Computed values

compound; space group; functional; remark; CBM effective mass [m0]
AlInLi2S2Se2; C2, no. 5; r2SCAN+D3(BJ)-ATM; -; 0.26
Ba2GaSbO6; Fm-3m; LDA; -; 0.15
Br3ClSb4Se4; P3m1, no. 156; r2SCAN+D3(BJ); -; 0.33
SeTe5Zn6; Cm, no. 8; PBEsol; -; 0.09
BaBi2O2SrTe3; Cm, no. 8; HSE12s; doubtful; 0.37
NiSiS3; C2/m; HSE06; -; 0.70
CaWSeO3; P1; optB88-vdW; -; 2.27
GaB3N2P2; Imm2; rev-vdW-DF2; -; 0.62